{"compound": "SrMo2O4(AsO4)2", "space_group": "P21/c", "method": "r²SCAN+rVV10", "volume-normalized sum of IR mode intensities from 770 to 1250 cm⁻¹ [km/mol per Å³]": 34.59}
{"compound": "MoZnBa2O6", "space_group": "#225", "method": "r²SCAN+rVV10", "volume-normalized sum of IR mode intensities from 770 to 1250 cm⁻¹ [km/mol per Å³]": 0.00}